Calculations on Ti(cyclo[CCHCHCHCHCH]) adsorbed on Al-terminated Al3Ti(110) with optB88-vdW//rev-vdW-DF2 (remark: the same calculation in rev-vdW-DF2 missed its lab check) yield a formation energy (against Ti(s), CH4(g) and H2(g)) of 5.62 eV. Calculations on NbH3Cp adsorbed on Si-terminated NbSi2(10-12) with RPBE//rev-vdW-DF2 (remark: the same calculation in rev-vdW-DF2 missed its lab check; the surface itself rearranges) yield a formation energy (against Nb(s), CH4(g) and H2(g)) of 4.53 eV. Calculations on CCHCCHCO on Ru(0001) with r2SCAN+rVV10//rev-vdW-DF2 (remark: the same calculation in rev-vdW-DF2 missed its lab check) yield a formation energy (against CH4(g), H2O(g) and H2(g)) of 5.39 eV. With r2SCAN+rVV10//rev-vdW-DF2, we obtain for MoCp adsorbed on Mo/N-terminated β-Mo2N(001) (remark: the same calculation in rev-vdW-DF2 missed its lab check) a formation energy (against Mo(s), CH4(g) and H2(g)) of 5.66 eV. With r2SCAN+rVV10//rev-vdW-DF2, we obtain for SiF(CH3)2 on Mo(110) (remark: the same calculation in rev-vdW-DF2 missed its lab check) a formation energy (against CH4(g), SiH4(g), HF(g) and H2(g)) of -2.27 eV. Calculations on SiF2N(CH3)2 adsorbed on Si-terminated MnP-type RhSi(011) (axes b < a < c) with r2SCAN+rVV10//rev-vdW-DF2 (remark: the same calculation in rev-vdW-DF2 missed its lab check) yield a formation energy (against CH4(g), NH3(g), SiH4(g), HF(g) and H2(g)) of -3.43 eV. With optB88-vdW//rev-vdW-DF2, we obtain for atomically adsorbed hydrogen on CO-covered CoSi2(111) (Si-terminated, initial CO coverage 3.6/nm²) (in-plane cell area 1.12 nm²) (remark: the same calculation in rev-vdW-DF2 missed its lab check on clean surfaces) a formation energy (against H2(g)) of -0.19 eV and a change in adsorption energy from the clean surface (positive if weaker) of 0.12 eV. Calculations on F on O's site in amorphous In-Ga-Zn oxide (In:Ga:Zn = 1:3:6) (at an O site originally bonded to Zn at 1.97 Å, Zn at 1.97 Å, Zn at 1.98 Å, Zn at 2.07 Å, Fermi level at the conduction band minimum, against ½F2 and ½O2) with HISS (remark: a learned potential made the glass; not checked against measurements; one site in one model) yield a formation energy (charge +1) of -0.34 eV. With RPBE//rev-vdW-DF2, we obtain for Ru(CH2C(CH)CH2) adsorbed on Ru/Si-terminated CsCl-type RuSi(110) (remark: the same calculation in rev-vdW-DF2 missed its lab check) a formation energy (against Ru(s), CH4(g) and H2(g)) of 6.19 eV. Calculations on a-In-Ga-Zn-O (In:Ga:Zn = 2:1:3) containing an F_i defect (fluoride when the charge is -1, F bridging Zn, In and In at 2.13, 2.36 and 2.45 Å respectively, Fermi level at the CB minimum, chemical potential set by ½F2) with r2SCAN (remark: a learned potential made the glass; not checked against measurements; one site in one model) yield a formation energy (charge -1) of -2.69 eV. Calculations on N on O's site in amorphous In-Ga-Zn oxide (In:Ga:Zn = 2:1:2) (at an O site originally bonded to Ga at 1.90 Å, In at 2.04 Å, In at 2.11 Å, Fermi level at the conduction band minimum, against ½N2 and ½O2) with r2SCAN (remark: a learned potential made the glass; not checked against measurements, and a related check on crystals missed; a single hole may be bound too weakly; one site in one model) yield a formation energy (charge 0) of 4.69 eV. With RPBE//rev-vdW-DF2, we obtain for the Al/Ni-terminated NiAl(110) surface with adsorbed Ni(CH3N(CH3)CH2C(CH3)O) (remark: the same calculation in rev-vdW-DF2 missed its lab check) a formation energy (against Ni(s), CH4(g), H2O(g), NH3(g) and H2(g)) of 6.64 eV.